DFT results

At the RPBE-D3//r²SCAN+rVV10 level, HBr adsorbed on Si(111), with one Cl on each top Si atom (coverage 0.87 per nm², intact) (remark: not checked against measurements) shows an E<sub>slab</sub>+ads − E<sub>slab</sub> − E<sub>ads</sub>,free of -0.16 eV.
According to rev-vdW-DF2, AlF<sub>3</sub>(ads) on clean Cu(111) (adsorbed without dissociation, 1.14/nm²) (remark: the same calculation in r2SCAN+rVV10 missed its lab check; counts from the monomer, though the vapour can be largely dimers) has an E<sub>slab</sub>+ads − E<sub>slab</sub> − E<sub>ads</sub>,free of -0.88 eV.
At the optB88-vdW//rev-vdW-DF2 level, atomic F adsorbed on Ru(0001) precovered with 15.7 Si per nm² (1.02 nm² cell) (remark: the same calculation in rev-vdW-DF2 missed its lab check on clean surfaces; the layer is metastable) shows a chemisorption or physisorption energy (negative if bound) of -4.95 eV and a ΔΔE_ads vs. clean surface (positive = weaker binding) of -0.70 eV.
According to rev-vdW-DF2, SiI3OCH(CH3)2 adsorbed on Si/Ti-terminated C54-TiSi2(131) (axes a < b < c) (remark: this method missed its lab check; an adsorbate has partly split; some starts fell apart, so it may be short-lived) has a chemisorption or physisorption energy (negative if bound) of -2.93 eV and an E<sub>f</sub> vs. CH<sub>4</sub>(g), H<sub>2</sub>O(g), SiH<sub>4</sub>(g), HI(g) and H<sub>2</sub>(g) of -3.77 eV.
According to RPA+rSE@PBEsol//r²SCAN+rVV10, InMe3 adsorbed on hydroxylated α-Al2O3(0001), with 15.3 bridging OH per nm² (adsorbed without dissociation, 0.73/nm²) (remark: not checked against measurements) has an E<sub>slab</sub>+ads − E<sub>slab</sub> − E<sub>ads</sub>,free of -1.18 eV.
According to ωB97M-V//r²SCAN+rVV10, ClF<sub>3</sub> on an a-SiO<sub>2</sub> surface with an OH density of 4.1 nm⁻² (adsorbed without dissociation, 0.69/nm²) (remark: the same calculation in r2SCAN+rVV10 missed its lab check; one small patch, and a learned potential made the glass; the surface is metastable, as it has a lower form) has an E<sub>slab</sub>+ads − E<sub>slab</sub> − E<sub>ads</sub>,free of -0.61 eV.
At the HSE06-D3//r²SCAN+rVV10 level, BCl<sub>3</sub> on chlorinated monoclinic HfO<sub>2</sub>(-111) with 2.3 terminal and 6.9 bridging Cl per nm² (adsorbed without dissociation, 0.76/nm²) (remark: not checked against measurements) shows an E<sub>slab</sub>+ads − E<sub>slab</sub> − E<sub>ads</sub>,free of -0.45 eV.
According to r²SCAN+rVV10//rev-vdW-DF2, Ni(tmeda)Cl2 adsorbed on Ni-terminated δ-Ni2Si(100) (axes b < a < c) (tmeda: tetramethylethylenediamine) (remark: the same calculation in rev-vdW-DF2 missed its lab check; may be bound too weakly, as this method favours another spin) has a chemisorption or physisorption energy (negative if bound) of -2.32 eV and an energy of formation from Ni(s), CH<sub>4</sub>(g), NH<sub>3</sub>(g), HCl(g) and H<sub>2</sub>(g) of 2.75 eV.
According to rev-vdW-DF2, H<sub>2</sub> adsorbed on Mo(321) already carrying 13.5 H adatoms per square nanometre (surface cell area 1.11 nm²) (remark: this method missed its lab check on clean surfaces) has a chemisorption or physisorption energy (negative if bound) of -0.21 eV.
At the ωB97M-V//r²SCAN+rVV10 level, aniline adsorbed on fluorinated monoclinic ZrO2(-111), with 18.0 F per nm² (adsorbed without dissociation, 0.75/nm²) (remark: not checked against measurements; the surface is metastable, as it has a lower form; a bond of the surface opens) shows an E<sub>slab</sub>+ads − E<sub>slab</sub> − E<sub>ads</sub>,free of -1.50 eV.
At the vdW-DF2 level, atomic F adsorbed on TiN(111), with a full layer of O in the places of the next N, and H on one O in three (adsorbate loading of 1.08 per nm²) (remark: not checked against measurements; an idealized termination; a bond of the surface opens) shows an E<sub>slab</sub>+ads − E<sub>slab</sub> − E<sub>ads</sub>,free of -4.97 eV and an adsorption energy referenced to half a gas-phase F<sub>2</sub> molecule of -4.06 eV.
According to vdW-DF2, AsH<sub>3</sub>(ads) on clean Ir(111) (adsorbed without dissociation, 0.98/nm²) (remark: the same calculation in r2SCAN+rVV10 missed its lab check; at best metastable, as a reacted form is lower in r2SCAN+rVV10) has an E<sub>slab</sub>+ads − E<sub>slab</sub> − E<sub>ads</sub>,free of -0.85 eV.
According to rev-vdW-DF2//r²SCAN+rVV10, adsorbed N<sub>2</sub> on an isolated S-deficient MoS<sub>2</sub> monolayer, one out of every 16 upper-face S atoms being absent (adsorbed without dissociation, 0.72/nm²) (remark: not checked against measurements) has an E<sub>slab</sub>+ads − E<sub>slab</sub> − E<sub>ads</sub>,free of -0.13 eV.
At the RPBE-D3//r²SCAN+rVV10 level, CoCp2 adsorbed on bare Ge(100), with buckled dimers (p(2×2)) (adsorbed without dissociation, 0.78/nm²) (remark: the same calculation in r2SCAN+rVV10 missed its lab check; partly dissociated, with a bond stretched by over 18%; a dense layer's value rather than a lone molecule's) shows an E<sub>slab</sub>+ads − E<sub>slab</sub> − E<sub>ads</sub>,free of -1.17 eV.
At the ωB97M-V//r²SCAN+rVV10 level, SiCl<sub>4</sub> adsorbed at the bare (110) facet of InP (adsorbed without dissociation, 0.68/nm²) (remark: the same calculation in r2SCAN+rVV10 missed its lab check; at best metastable, as a reacted form is lower in r2SCAN+rVV10) shows an E<sub>slab</sub>+ads − E<sub>slab</sub> − E<sub>ads</sub>,free of -0.63 eV.
According to ωB97M-V//r²SCAN+rVV10, NH3 adsorbed on bare monoclinic WO3(001) (coverage 0.92 per nm², intact) has an E<sub>slab</sub>+ads − E<sub>slab</sub> − E<sub>ads</sub>,free of -1.53 eV.
At the rev-vdW-DF2 level, CH<sub>2</sub>CHCCH on the Al/Co-terminated (110) surface of CoAl (remark: this method missed its lab check) shows a chemisorption or physisorption energy (negative if bound) of -3.13 eV and a reaction energy of formation from gaseous CH<sub>4</sub> and gaseous H<sub>2</sub> of 3.77 eV.
According to r²SCAN+rVV10//rev-vdW-DF2, NH<sub>3</sub> on the Al-terminated (100) surface of RuAl (remark: the same calculation in rev-vdW-DF2 missed its lab check) has a chemisorption or physisorption energy (negative if bound) of -1.00 eV.
At the optB88-vdW//rev-vdW-DF2 level, AlF<sub>2</sub>I on the Al/Rh-terminated (110) surface of RhAl (remark: the same calculation in rev-vdW-DF2 missed its lab check; a pose with a barely broken bond is lower; some starts fell apart, so it may be short-lived) shows a chemisorption or physisorption energy (negative if bound) of -2.13 eV and a formation energy taking Al(s), HF(g), HI(g) and H<sub>2</sub>(g) as the reference states of -5.82 eV.